Formula	Space group	Case	Method	Remark	Result
rock-salt lead(II) selenide	Fm3̄m	Gd_{Pb} center, using elemental reference phases for the atomic chemical potentials	rev-vdW-DF2 with HSE06 band edges	the guest's 4f shell is frozen; not checked against measurements	energy of defect formation with the Fermi level at the gap centre -3.34 eV; lowest-formation-energy charge state at midgap 1 e
luzonite Ga₀.₇₅Al₀.₂₅As	-	Ge_{As} center, ordered alloy, elemental reference states for all atomic chemical potentials	HSE06	not checked against measurements	energy of defect formation with the Fermi level at the gap centre 1.26 eV; lowest-formation-energy charge state at midgap -1 e; formation energy at the VBM for charge state 0 1.81 eV; formation energy at the VBM for charge state -1 2.10 eV
2H-molybdenum ditelluride	P6₃/mmc	Oᵢ center, using elemental reference phases for the atomic chemical potentials	HSE06	a lower state may be missing; not checked against measurements	energy of defect formation with the Fermi level at the gap centre -0.18 eV; lowest-formation-energy charge state at midgap 0.00 e; formation energy at the VBM for charge state 0 -0.18 eV; formation energy at the VBM for charge state -1 0.96 eV
MgZn7Se8	F-43m	W on Zn's site, an ordered alloy, on the 4b site with 4 Se neighbours at a mean 2.47 Å, with the pure elements as reservoirs	r²SCAN with HSE06 band edges	not checked against measurements	energy of defect formation with the Fermi level at the gap centre 4.03 eV; lowest-formation-energy charge state at midgap 2 e
alpha-tellurium dioxide	-	Pd_{Te} center, using elemental reference phases for the atomic chemical potentials	rev-vdW-DF2 with HSE06 band edges	not checked against measurements	energy of defect formation with the Fermi level at the gap centre 2.48 eV; lowest-formation-energy charge state at midgap -2 e
Pb2ZrTiO6	R3m	Ag on Pb's site, on the 3a site with 9 O neighbours at a mean 2.77 Å, with the pure elements as reservoirs	r²SCAN with HSE06 band edges	not checked against measurements	energy of defect formation with the Fermi level at the gap centre 1.99 eV; lowest-formation-energy charge state at midgap -1 e
cubic aluminum antimonide	-	Ir_{Al} center, using elemental reference phases for the atomic chemical potentials	rev-vdW-DF2 with HSE06 band edges	not checked against measurements	energy of defect formation with the Fermi level at the gap centre 2.47 eV; lowest-formation-energy charge state at midgap 0.00 e
ordered AlSb₀.₇₅As₀.₂₅	P4̄3m	Ta_{Al} center, ordered alloy, elemental reference states for all atomic chemical potentials	HSE06	a hybrid suits this metal reservoir poorly; not checked against measurements	energy of defect formation with the Fermi level at the gap centre 2.82 eV; lowest-formation-energy charge state at midgap 0.00 e; formation energy at the VBM for charge state +1 2.36 eV; formation energy at the VBM for charge state 0 2.82 eV